Co6SbSi (No. 123) by LDA → DOS near EF (about ±0.2 eV) 1.456 states/eV per atom, spin polarization around the Fermi energy -30.22 %, max. atomic spin moment ms 0.510 μB, magnetocrystalline anisotropy energy E_MCA (positive favors an easy axis) 0.016 meV atom⁻¹, magnetocrystalline anisotropy constant K (K > 0 for an easy axis) 0.224 MJ/m³, orbital part of the moment on the most strongly magnetic element 0.016 μB
NiRu3 (No. 25) by vdW-DF-cx → calculated bandgap energy 0.00 eV
Cs3Na2Cl3IBr (I-4m2) by HSE06 → volume 42.4 Å3/atom
AgAl3Cu3 (No. 1), ordered, space group P1, 42% unlike pairs by r2SCAN → E_form -0.08 eV/atom
NaCuS (Cmcm) by PBEsol → E_form -0.68 eV/atom
LuMn2Sn2 (No. 139) by HISS (remark: not the ground state) → DOS near EF (about ±0.2 eV) 0.451 states/eV per atom, max. atomic spin moment ms 4.100 μB
AlGa7Se7Te (No. 156), at 4 GPa by MN12-SX → calculated bandgap energy 1.19 eV
Co2Mo4Ta3 (No. 164) by MACE-MPA-0 (machine-learned potential) → E_form 0.15 eV/atom
In2Al4N3Sb3 (P3m1) by r2SCAN → volume 19.0 Å3/atom
KYHfTiO6 (F-43m) by mBJ → conduction-band effective mass 0.65 m₀
Al4Fe3Mn2 (No. 164) by LDA → DOS near EF (about ±0.2 eV) 0.924 states/eV per atom, spin polarization around the Fermi energy -20.18 %, max. atomic spin moment ms 1.469 μB
Xe (xenon) (No. 194), at 2 GPa by PBEsol+D3 → volume 44.2 Å3/atom
ScInPbBr6 (P312) by r2SCAN → hole effective mass mh* harmonically averaged over directions 1.554 m₀, Hill-averaged shear modulus GH 4.52 GPa, Hill Young's modulus EH 12.38 GPa, stiffness matrix element C11 29.14 GPa, stiffness matrix element C12 21.01 GPa
C8H6N2O2S4 (No. 2), at 1 GPa by HSE06+D3 → calculated direct band gap 1.896 eV
CrFeIr2 (No. 47) by LDA → wavenumber of the lowest-lying optical phonon at the Brillouin zone centre (negative if imaginary) 113.7 cm-1
S6SeSn2Ta2Te (No. 8) by PET-OMAD-S (machine-learned potential) → bulk elastic modulus 21 GPa
cubic sodium tantalate (No. 221) by HSE06 (remark: doubtful) → hole effective mass mh* harmonically averaged over directions 1.539 m₀
AlAs2In (No. 156), (11-20) biaxial strain, ε = -3% by DD-RSH-CAM → calculated direct band gap 1.439 eV
Au2SeSiTe3Zn (No. 1) by PBEsol → calculated direct band gap 0.659 eV
Y3CoTe (P21/m), +3% shear strain between [010] and [100] by HSE12s → calculated bandgap energy 0.00 eV
Co8Nb3Pt (No. 156), at 9 GPa by r2SCAN → net magnetic moment μ 1.05 μ_B/atom
V2RhNi8 (C2/m) by PBEsol → wavenumber of the lowest-lying optical phonon at the Brillouin zone centre (negative if imaginary) 144.4 cm-1
MgSb2 (Cmce) by r2SCAN → Hill-averaged shear modulus GH 23.24 GPa, Hill Young's modulus EH 59.09 GPa, isotropic Poisson ratio (VRH) 0.271, isotropic aggregate VP 3.777 km/s, transverse sound velocity vt of the polycrystalline aggregate 2.116 km/s, Debye temperature from elastic constants 229.4 K
As3Ga4In3Sb4 (No. 160) by SevenNet-l3i5 (machine-learned potential) → Hill-averaged shear modulus GH 17.08 GPa, Hill Young's modulus EH 44.67 GPa, stiffness matrix element C11 61.58 GPa, stiffness matrix element C12 26.15 GPa, stiffness matrix element C13 25.51 GPa, stiffness matrix element C33 71.22 GPa